* SnO2 with an amorphous structure, reaction Sn-O + H2O → Sn-OH + H-O of one molecule with one Sn-O bond, in the absence of the molecule, at one typical unreacted 2.04 Å bond, where the Sn to be attacked has 7 O ligands and the leaving O binds 3 Sn at 109° and 133° to that bond: r2SCAN+rVV10 (remark: a learned potential made the glass) attacked-Sn Bader charge 2.57 e, QTAIM charge of the leaving O atom -1.26 e
* ZnSnO3 with an amorphous structure, reaction Sn-O + NH3 → Sn-NH2 + H-O of one molecule with one Sn-O bond, pristine network, typical Sn–O bond of 2.04 Å (attacked Sn: 6 O, leaving O: 2 Sn, 1 Zn at 127° and 128° to the bond): r2SCAN+rVV10 (remark: a learned potential made the glass) attacked-Sn Bader charge 2.52 e, QTAIM charge of the leaving O atom -1.26 e